Calculated properties

r²SCAN run on an extra Ni atom in silicon-rich hydrogenated amorphous silicon nitride (SiN:H) with 13% H, charge 0, mean over cells' lowest sites (remark: this method missed its lab check; the glass is a bond-switching model) finished: distance between Ni and the closest atom = 1.85 Å
PBEsol ΔSCF on r²SCAN+rVV10 geometries run on hydroxylated wurtzite ZnO(0001) with a bridging OH density of 5.6 × 10¹⁴ cm⁻², Zn atom (in HOZn; bonded to O, and to 2 O of the surface) of the adsorbed product of the step O-ZnEt* + OH → O-Zn(OH)* + Et (earlier: ZnEt2 binds at O-H and loses Et as C2H6), adsorption density 0.92 nm⁻² (remark: not checked against measurements; the slab has an unscreened polarization field; the product may have lower forms) finished: ΔE_B(Zn 2p3/2) relative to Zn bonded to 2 C in gas-phase DEZ = -3.43 eV
rev-vdW-DF2 run on PtSSe (Se-Pt-S from the bottom) on HfS2 bilayer with the top layer displaced halfway from the AbC AbC toward the AbC BcA stacking, stacking listed bottom to top, anions in uppercase, layers strained to a common in-plane lattice constant (remark: not checked against measurements; sensitive to the choice of valence shells) finished: interlayer sliding energy measured from the AbC AbC registry = 24.39 meV per unit cell, interlayer spacing d (between the facing atomic planes) = 3.137 Å
HSE06 ΔSCF on r²SCAN geometries run on amorphous In-Ga oxide (In:Ga = 2:1), Ga atom (with a share of the trapped electrons; neighbours O at 1.90, 1.97 and 1.97 Å; nearest metal In at 3.06 Å; 1.5 Å from the defect) at an O vacancy (charge 0; the missing O was bonded to 2 In and 1 Ga; nearest metals Ga at 1.5 Å, In at 1.9 Å, In at 2.4 Å, In at 3.2 Å and Ga at 3.3 Å) (remark: not checked against measurements; a learned potential made the glass) finished: Ga 2p core-level shift (CLS) from the mean Ga binding energy in the pristine film = -0.40 eV